Computed values

We ran DFT (LDA) on rorisite (CaFCl) ((001) in-plane biaxial strain of +1.5%) (remark: doubtful) and found that its directional harmonic mean hole mass ⟨1/m_h*⟩⁻¹ is 1.468 mₑ.
When sellaite (magnesium fluoride) (uniaxial [001] strain of +2%, laterally clamped) is calculated with PBE+D3(BJ), the directional harmonic mean hole mass ⟨1/m_h*⟩⁻¹ is 3.070 mₑ, the strain energy per atom is 2.090 meV per atom and the uniaxial stress (tension positive) is 3.750 GPa.
We ran DFT-PBE on indium(I) bromide (Cmcm) and found that its directional harmonic mean hole mass ⟨1/m_h*⟩⁻¹ is 0.330 mₑ.
When MgZn2S2Te (P3m1) (at the lattice parameters of CdZn2S2Te) is calculated with DFT-r2SCAN, the directional harmonic mean hole mass ⟨1/m_h*⟩⁻¹ is 0.317 mₑ.
When hexagonal gallium phosphide is calculated with DFT-PBEsol, the directional harmonic mean hole mass ⟨1/m_h*⟩⁻¹ is 0.256 mₑ. Measurements on GaP (F-43m) find a hole mass of 0.5 m_e (298 K).
We ran r²SCAN+D4 on K4ICl3 (Pm-3m) and found that its directional harmonic mean hole mass ⟨1/m_h*⟩⁻¹ is 1.347 mₑ, its modulus of rigidity (Hill average) is 9.14 GPa, its VRH Young's modulus is 23.27 GPa, its energy of mixing ΔE_mix (reference states: KCl and KI, both in space group Fm-3m) is 49.59 meV per atom, its ν (Hill average) is 0.273 and its longitudinal sound velocity v_l (polycrystalline) is 3.544 km s⁻¹.
When luzonite Ga3AlAs4 (P-43m) is calculated with DFT (LDA), the directional harmonic mean hole mass ⟨1/m_h*⟩⁻¹ is 0.117 mₑ.
When MgZnSe2 (Cm) is calculated with DFT-PBE, the directional harmonic mean hole mass ⟨1/m_h*⟩⁻¹ is 0.380 mₑ and the energy of mixing ΔE_mix (reference states: ZnSe and MgSe, both in space group P63mc) is 13.35 meV per atom.
When K2PdC2 (P-3m1) (+1% [0001] uniaxial strain) is calculated with DFT-PBE (remark: doubtful), the directional harmonic mean hole mass ⟨1/m_h*⟩⁻¹ is 0.763 mₑ.
When ZnSiN2 (R3m) (+1.5% biaxial strain in the (0001) plane) is calculated with r²SCAN+D4, the directional harmonic mean hole mass ⟨1/m_h*⟩⁻¹ is 0.655 mₑ, the strain energy per atom is 6.036 meV per atom and the mean in-plane stress σ_∥ (positive = tensile) is 6.236 GPa.
When B2PSb (P-4m2) (pressure: 8 GPa) is calculated with DFT (LDA), the directional harmonic mean hole mass ⟨1/m_h*⟩⁻¹ is 0.244 mₑ.
When K2S (Fm-3m) is calculated with DFT-PBE (remark: doubtful), the directional harmonic mean hole mass ⟨1/m_h*⟩⁻¹ is 3.353 mₑ.